Computed values

[GFN1-xTB (tight binding)] ZrTiSe₄, 2D sheet, ε_biax = +1% in plane: strain energy per atom = 1.015 meV/atom, mean normal membrane stress (tension positive) = 0.426 N/m
[MACE-MPA-0 (machine-learned potential)] HfZr₃O₈ (#21), +3% biaxial strain in (100), no Poisson relaxation: strain energy per atom = 26.48 meV/atom, mean biaxial stress (tension positive) = 9.114 GPa